First-principles data

Formula  Symmetry  Case  Method  Remark  Result
ordered Cd0.5Zn0.5S  Pmc21  Al_{Zn}  HSE06 hybrid DFT  -  transition level above valence band (+1/0) 2.58 eV; transition level below conduction band (+1/0) 0.03 eV
anosovite-type Ta3N5  -  Sn_{Ta}, site 8f at 0 0.13 0.56  DD-RSH-CAM  -  transition level above valence band (+3/+2) 0.51 eV; transition level below conduction band (+3/+2) 1.84 eV; transition level above valence band (+2/-1) 0.64 eV; transition level below conduction band (+2/-1) 1.71 eV
ordered Cd0.5Zn0.5Se  P3m1  Li_{Cd}  r2SCAN+rVV10 with HSE06 band edges  -  transition level above valence band (0/-1) 0.11 eV; transition level below conduction band (0/-1) 1.65 eV
Mg3V2O8  R-3m  vanadium antisite on the magnesium site  HSE06 hybrid DFT  further charges may be stable  transition level above valence band (+3/+2) 0.05 eV; transition level below conduction band (+3/+2) 4.93 eV; transition level above valence band (+2/+1) 1.60 eV; transition level below conduction band (+2/+1) 3.38 eV; transition level above valence band (+1/0) 3.46 eV; transition level below conduction band (+1/0) 1.51 eV